wurtzite GaN, $\mathrm{Zn_{i}}$, neutral defect, directionally averaged by HSE06 (partly with r2SCAN force constants) + T-matrix and Boltzmann transport (remark: the same calculation in r2SCAN missed its lab check) → defect concentration for a 10% reduction in lattice thermal conductivity at 300 K 4.5e+18 cm^-3, defect concentration for a 50% reduction in lattice thermal conductivity at 300 K 6.6e+19 cm^-3
amorphous In-Ga-Zn-O (In:Ga:Zn = 1:4:1), O atom (bonded to 3 Ga; 3.80 Å from the defect) at an O vacancy holding one H (charge +1; as H on metal; the missing O was bonded to 1 In and 2 Ga; nearest metals Ga at 1.8 Å, Ga at 1.9 Å, In at 2.4 Å, Ga at 3.2 Å and Ga at 3.5 Å) by DFT-r2SCAN (remark: not checked against measurements; a learned potential made the glass; without the cell's charged background, about 0.2 eV higher per unit of positive charge; with the core hole its sign may differ) → initial-state O 1s core-level binding energy shift relative to the O average in the defect-free film 0.31 eV, initial-state O 1s core-level binding energy shift relative to the same atom in the defect-free structure 0.02 eV
reaction Ni(CH2CHCH2)(Cp)* + H* → Ni(CH2CHCH2)* + CpH* on Ni/Si-terminated NiSi(010) (axes b < a < c) by r2SCAN+rVV10//rev-vdW-DF2 (remark: this method puts whole depositions too far uphill) → reaction energy relative to isolated adsorbed species, without coadsorbate interactions -1.93 eV
V_CH complex close to the SiO$_{2}$-on-polar-4H-SiC interface, 3.8 Å from the SiO$_{2}$/4H-SiC(0001) Si-face interface (interface 1), on the 4H-SiC side by TASK (remark: one site in one model; the same calculation in HSE06 missed its lab check) → (+3/+1) charge transition level above the VBM of 4H-SiC 0.30 eV, (+1/0) charge transition level above the VBM of 4H-SiC 1.70 eV
monoclinic ZrO$_{2}$, $\mathrm{Au_{Zr}}$, charge -2, spin 1/2, about C1 symmetry, nucleus: O with 4 Zr at 2.11 to 2.28 Å, 4.49 Å from the atom with the most spin by r2SCAN on HSE06 geometries (remark: in a test radical the isotropic part was over 25% off the all-electron value) → ¹⁷O Fermi contact term -5.51 MHz, ¹⁷O anisotropic HFCC A$_{aniso}$ (A∥ = A$_{iso}$ + 2A_aniso) -1.83 MHz
a-Al$_{2}$O$_{3}$-coated a-In$_{3}$GaZn$_{2}$O$_{8}$, O atom (bonded to 1 H at 0.97 Å and 2 In at 2.10 to 2.15 Å; bonded to the added H; 1.1 Å into the amorphous In3GaZn2O8 from the interface) at an O vacancy with added 2 H (charge +4; 2.3 Å into the amorphous In3GaZn2O8 from the interface) in a stack by PBEsol ΔSCF on HSE06 geometries (remark: atoms' shifts narrowly missed their lab check; one small model of the interface; includes a wider rearrangement of the stack; an unsure alignment; the passivant doesn't stay bonded at the defect; the defect has rebonded away from its first site) → O 1s binding energy shift relative to the average inside the defect-free amorphous In$_{3}$GaZn$_{2}$O$_{8}$ 2.20 eV, initial-state O 1s CLS vs. the mean line of the defect-free a-In$_{3}$GaZn$_{2}$O$_{8}$ interior 1.48 eV, screening contribution to the O 1s binding-energy shift with respect to the average inside the a-In$_{3}$GaZn$_{2}$O$_{8}$ without the defect 0.72 eV
diamond cubic Si, $\mathrm{Ge_{Si}}$-$\mathrm{Au_{Si}}$, charge +1, spin 1, about Cs symmetry, nucleus: Si with 3 Si at 2.34 to 2.37 Å and 1 Au at 2.43 Å, 2.43 Å from the atom with the most spin, mean of 2 alike by DFT-HSE06 (remark: the ground state is unsure; the isotropic part lacks core polarization) → Fermi-contact hyperfine coupling a for silicon-29 -36.8 MHz, anisotropic part b of the silicon-29 hyperfine interaction (where A∥ = a + 2b) -15.0 MHz
zinc-blende SiGe, $\mathrm{Ag_{Si}}$, an ordered alloy, charge -2, spin 1/2, about C1 symmetry, nucleus: Ge with 3 Si at 2.37 to 2.39 Å and 1 Ag at 2.49 Å, with the most spin by DFT-HSE06 (remark: the isotropic part lacks core polarization) → isotropic ⁷³Ge hyperfine constant -90.4 MHz, ⁷³Ge anisotropic hf coupling A$_{aniso}$ (A∥ = A$_{iso}$ + 2A_aniso) -14.3 MHz